CsNaSn2Sb2 (P3m1, trigonal), temperature: 600, bands: hse06; Boltzmann transport at a constant relaxation time (r²SCAN's bands fitted to HSE06's, with spin-orbit coupling); Seebeck coefficient α (no doping, 600 K) -58 uV/K
pyrite-type OsTe2, temperature: 600, bands: hse06; Boltzmann transport at a constant relaxation time (r²SCAN's bands fitted to HSE06's, with spin-orbit coupling); Seebeck coefficient α (no doping, 600 K) -199 uV/K